formula & symmetry & system & theory & remark & top optical phonon [cm-1] \\
\hline
Mg$_4$SeTe$_3$ & R3m & - & DFT (PBEsol) & without LO-TO splitting & 302 \\
Mg$_5$CdS$_2$Se$_2$Te$_2$ & P1 & fixed Mg$_5$ZnS$_2$Se$_2$Te$_2$ cell & DFT (r2SCAN) & without LO-TO splitting & 357 \\
MoPt2-type WPt$_2$ & - & - & PET-OMAD-S (machine-learned potential) & without LO-TO splitting & 188 \\
AgSn$_2$ & Fm$\bar{3}$m & biaxial ε$_∥$ = +0.8%, (111) plane & HSEsol & without LO-TO splitting & 126 \\